{"formula": "InGa3As4", "sg": "Amm2", "case": "substitutional mercury impurity at the indium site (Hg_In), 1 out of 4", "xc": "DFT-PBEsol", "theoretical E_LUMO − E_HOMO [eV]": 0.000}
{"formula": "(010) Ni2GeSi surface", "sg": "Pmc2_1", "case": "5.6 Å thin film", "xc": "DFT-PBEsol", "D(E) averaged from about 0.2 eV below to about 0.2 eV above EF [states/eV per atom]": 0.640}